Computed values

Crystal & Symmetry & Functional & Enthalpy of formation [eV per atom] \\
\hline
Gd2Te4O11 & C2/c & r²SCAN & -1.96 \\
tetragonal Nb$_{2}$Fe$_{5}$GaB$_{2}$ (niobium iron gallium boride) & P4/mbm & r²SCAN & -0.22 \\
tetragonal ordered Ni$_{3}$In$_{0.5}$Al$_{0.5}$ & P4/mmm & r²SCAN & -0.23 \\
Sc3NiIr2Al3 & P-62m & r²SCAN & -0.89 \\
monoclinic Fr$_{2}$PuO$_{2}$Cl$_{4}$ & C2/m & r2SCAN+U & -2.25 \\
hexagonal Na$_{5}$AgAs$_{2}$ (sodium silver arsenide) & P6$_{3}$/mmc & r2SCAN+rVV10 & -0.46 \\
BaGa2Sn3 & P6/mmm & r²SCAN & -0.19 \\
monoclinic Ba$_{5}$SrS$_{6}$ (barium strontium sulfide) & C2/m & r2SCAN+rVV10 & -2.45 \\
Ba3Sc2O5I2 & I4/mmm & r2SCAN+rVV10 & -3.18 \\
monoclinic Na$_{3}$TbDy$_{2}$O$_{6}$ (sodium terbium dysprosium oxide) & C2/m & r²SCAN & -3.05 \\
monoclinic K$_{2}$HgF$_{5}$ (potassium mercury fluoride) & C2/c & r²SCAN & -2.19 \\
monoclinic Sc$_{5}$MoN$_{6}$ (scandium molybdenum nitride) & C2/m & r²SCAN & -1.90 \\
orthorhombic La$_{2}$ZnScSe$_{5}$ (lanthanum zinc scandium selenide) & Cmc2$_{1}$ & r²SCAN & -1.90 \\
tetragonal ordered Mg$_{0.5}$Zn$_{0.5}$Ni & P4/mmm & r²SCAN & -0.18 \\
usovite-type Ba$_{2}$CaCuCr$_{2}$F$_{14}$ & - & r2SCAN+U & -3.46 \\
C22H34Co2N2O20 & P-1 & r2SCAN+rVV10 & -0.68 \\
tetragonal NaAg$_{2}$PO$_{4}$ & I$\bar{4}$2m & r²SCAN & -1.58 \\
BaMgAg2Zn2 & P-3m1 & r²SCAN & -0.22 \\
monoclinic intermetallic Ca$_{3}$Zn$_{2}$Bi$_{4}$ & C2/m & r2SCAN+rVV10 & -0.63 \\
monoclinic CsSbBr$_{4}$ & P2$_{1}$/c & r2SCAN+rVV10 & -1.16 \\
YbIrIn5 & P4/mmm & r²SCAN & -0.46 \\
Sr2Pd6AlAs & R-3m & r²SCAN & -0.70 \\
RbK4CuO2Se & #123 & r2SCAN+rVV10 & -1.25 \\
triclinic C$_{15}$H$_{15}$N$_{3}$O$_{5}$ & P$\bar{1}$ & r2SCAN+rVV10 & -0.32 \\
triclinic Lu$_{2}$Si$_{2}$O$_{7}$ & P$\bar{1}$ & r²SCAN & -3.45 \\
tetragonal intermetallic Ta$_{2}$Nb$_{5}$V & I4/mmm & r²SCAN & 0.02 \\
monoclinic Tl$_{2}$AuF$_{8}$ (thallium gold fluoride) & C2/m & r²SCAN & -1.69 \\
monoclinic RhPd$_{3}$Ge$_{4}$ (rhodium palladium germanide) & Pm & r²SCAN & -0.47 \\
CaLaFeMoO6 & Pc & r2SCAN+U & -2.73 \\
Rb3OCl & Pnma & r2SCAN+rVV10 & -1.60 \\
ScAuP2 & P4/nmm & r²SCAN & -0.61 \\
Y3Ge2 & P4/mbm & r²SCAN & -0.89 \\